First-principles data

According to r2SCAN, Sr$_{3}$V$_{2}$H$_{2}$O$_{5}$ (Immm) has a ΔH$_{f}$ of -2.4 eV/atom. According to r2SCAN, Cu$_{2}$Mn$_{2}$O$_{5}$ (C2/m) has a min(E$_{non}$-FM) − E$_{FM}$ of 7.7 meV per magnetic atom. According to r2SCAN, TlP6Cl (Cc) has a V/N of 24 Å^3/atom. At the PBE level, Ba$_{3}$Lu$_{4}$O$_{9}$ (R32) shows a ΔH$_{f}$ of -3.2 eV/atom.